First-principles data

Task: estimate the DFT (PBE) result for CrTiN2 (#123) (+3.6% uniaxial deformation along [001]).
Answer: net magnetic moment μ 0.61 μB/atom

Q: What does DFT (PBE) give for V12AlSn3 (#47)?
A: The net magnetic moment μ is 0.00 μB/atom.

Q: What does DFT (PBE) give for Sc2Co3Ga9 (#63)?
A: The net magnetic moment μ is 0.00 μB/atom.

Task: estimate the DFT (PBEsol) result for corundum-type chromium(III) oxide (+1% equibiaxial strain in (0001)).
Answer: net magnetic moment μ 0.00 μB/atom

Q: What does r2SCAN meta-GGA give for a sheet of CrTe2 (-0.8% uniaxial strain along a shortest lattice vector)?
A: The net magnetic moment μ is 0.84 μB/atom.

Task: estimate the r2SCAN meta-GGA result for L10 NiFe (P4/mmm) (+1% biaxial strain in the (001) plane, other dimensions held).
Answer: net magnetic moment μ 1.77 μB/atom
When unstrained Fe0.5Ni0.5 (alloy, Fm-3m) is measured, the saturation moment per atom is 1.56 μB (single crystal, 300 K, disordered, volume magnetization).

Q: What does DFT (PBEsol) give for Ni3Au (Fm-3m)?
A: The net magnetic moment μ is 0.35 μB/atom.
As measured, Ni0.75Au0.25 (alloy, Fm-3m) has a saturation moment per atom of 0.32 μB (quenched solid solution, from saturation magnetisation extrapolated to 0 K).

Q: What does SCAN give for Sr2FeTaO6 (#123) (+1.5% uniaxial deformation along [100])?
A: The net magnetic moment μ is 0.47 μB/atom.